Formula & Space group & System & Functional & Remark & Result & experimental value \\
\hline
Sc4InN5 & C2/m & -0.8% uniaxial strain along [001] & PET-OMat-S+D3(BJ) (machine-learned potential) & - & energy relative to the unstrained cell 0.767 meV/atom; uniaxial stress, positive in tension -2.715 GPa & - \\
TiMoSSe3 & P3m1 & on the lattice of WMoSSe3 & PBE+D3(BJ) & doubtful & density of states within about 0.2 eV of the Fermi level 0.280 states/eV per atom & - \\
Ru-Co-Pd compound Ru2CoPd & P4/mmm & at the lattice parameters of Fe2CoPd & DFT-LDA & - & density of states within about 0.2 eV of the Fermi level 1.512 states/eV per atom; mean Fermi velocity 2.961 10⁵ m/s; spin polarisation near the Fermi level -18.67 %; largest spin moment on one atom 0.951 μB & - \\
BiS3Sb & R3m & - & PBE+D3(BJ) & - & elastic constant C33 39.82 GPa; elastic constant C44 23.74 GPa & - \\
marcasite-type RuP2 & Pnnm & +3% uniaxial strain along [100], other dimensions held & MACE-MPA-0+D3(BJ) (machine-learned potential) & without LO-TO splitting & top optical phonon 413 cm-1 & - \\
Ni3Fe & Pmmn & - & r2SCAN+rVV10 & - & density of states within about 0.2 eV of the Fermi level 0.698 states/eV per atom; spin polarisation near the Fermi level -61.11 %; largest spin moment on one atom 3.147 μB & Fe0.25Ni0.75 (Pm-3m): ordered moment 3.1 μB (single crystal, for Fe, 300 K, atomically ordered, neutron scattering) \\
ZrVSi2 & Pmc21 & - & MACE-MPA-0 (machine-learned potential) & without LO-TO splitting & top optical phonon 434 cm-1 & - \\
AsGa2P & Pmn2_1 & -2% equibiaxial strain in (001) & GFN1-xTB (tight binding) & - & volume 22.7 Å³/atom & - \\
barium titanium tin oxide (Ba3Ti2SnO9) & Cmmm & +1% equibiaxial strain in (001) & DFT (PBE) & - & calculated band gap 2.17 eV & - \\
GeSi7 & P-43m & +2% [111] uniaxial strain & DFT (PBE) & - & volume 21.1 Å³/atom & - \\
C2CuN2S2 & P-1 & - & PBE+D3(BJ) & - & density of states within about 0.2 eV of the Fermi level 0.247 states/eV per atom & - \\
LiCl (lithium chloride) & Pm-3m & - & PBE+D3 & doubtful: it includes the strain energy of another functional's geometry & energy of formation -1.69 eV/atom & LiCl (Fm-3m): formation enthalpy -97.7 kcal/mol (single crystal, 298 K) \\